Computed values

Task: estimate the DD-RSH-CAM result for Ba2CaMoO6 in C2/m.
Answer: computed bandgap energy 4.63 eV

Task: estimate the HSE06 result for In₇NP₆ in R3m.
Answer: computed bandgap energy 0.15 eV

Q: What does HSE06 give for Be₄ZnSeTe₄ in Imm2?
A: The computed bandgap energy is 2.48 eV.

Task: estimate the PBEsol result for 21R-SiC in R3m (at 2 GPa).
Answer: computed bandgap energy 1.73 eV
In experiments on SiC (21R, R3m) at ambient pressure, the band gap is 2.85 eV (4.2 K).